Calculations on a neutral In-site vacancy (4-fold site) in ordered In1.5Ga1.5S4 (No. 44) (28-atom supercell, elemental reference states) with PBEsol yield an E_f of -0.30 eV.
Calculations on a neutral N-site vacancy in MnWN2 (No. 194) (32-atom supercell, elemental reference states) with r2SCAN (remark: doubtful) yield an E_f of 2.74 eV.
With r2SCAN+rVV10, we obtain for a neutral Nb-site vacancy (site 1 of 2) in TiNb2WAl12 (No. 35) (48-atom supercell, elemental reference states) an E_f of 2.86 eV.
With r2SCAN, we obtain for a neutral Cu-site vacancy in Sr3Au4Cu2 (No. 12) (27-atom supercell, elemental reference states) an E_f of 0.08 eV.
With PBEsol, we obtain for a neutral Ni-site vacancy (site 1 of 3) in Ca2Ni4InSb3 (No. 115) (30-atom supercell, elemental reference states) an E_f of 0.43 eV.
Calculations on a neutral Zn interstitial in Zn6SSe2Te3 (No. 8) (24-atom supercell, elemental reference states) with LDA (remark: doubtful: it includes the strain energy of another functional's geometry) yield an E_f of 1.71 eV.
With r2SCAN+SOC, we obtain for a neutral Nb antisite on the Ta site in Ta2Nb4Si5 (No. 15) (44-atom supercell, elemental reference states) (remark: doubtful: it includes the strain energy of another functional's geometry) an E_f of -0.14 eV.
With r2SCAN, we obtain for the neutral Li interstitial in TeSO4 (No. 9) (24-atom supercell, elemental reference states) an E_f of -1.04 eV.
With r2SCAN, we obtain for a neutral Se interstitial in In4Ga3Te6Se (No. 2) (28-atom supercell, elemental reference states) an E_f of 1.42 eV.
Calculations on a neutral Sn interstitial in Sr5Pd2Sn (No. 69) (32-atom supercell, elemental reference states) with r2SCAN (remark: doubtful: a label or description may not fit the structure that was computed) yield an E_f of -0.50 eV.
With HSE06, we obtain for a neutral Mg interstitial in CaMgZn2Al (No. 119) (25-atom supercell, elemental reference states) (remark: doubtful: it includes the strain energy of another functional's geometry) an E_f of 1.99 eV.
Calculations on a neutral V vacancy (site 1 of 5) in V12Al3Sn (Pmmm) (32-atom cell, from the pure elements) with HSE06 (remark: doubtful: it includes the strain energy of another functional's geometry) yield an E_f of 2.53 eV.
With HSE06, we obtain for a neutral Cu-site vacancy (2-fold site) in ordered CuIn0.75Al0.25O2 (No. 12) (32-atom supercell, elemental reference states) (remark: doubtful: it includes the strain energy of another functional's geometry) an E_f of 1.78 eV.
Calculations on a neutral Ta interstitial in VTaO4 (No. 13) (24-atom supercell, elemental reference states) with r2SCAN (remark: doubtful) yield an E_f of 1.01 eV.
Calculations on a neutral Cr interstitial in MgCrF6 (No. 149) (24-atom supercell, elemental reference states) with PBEsol yield an E_f of -3.40 eV.
With r2SCAN+SOC, we obtain for a neutral C-site vacancy in Lu5Ge3C (No. 193) (36-atom supercell, elemental reference states) (remark: doubtful: it includes the strain energy of another functional's geometry) an E_f of -0.42 eV.